compound; symmetry; functional; remark; ΔE relative to P2/m (form 1) [meV/atom]
HfZrCN; R3m; DFT (PBE); doubtful: it includes the strain energy of another functional's geometry; -2.810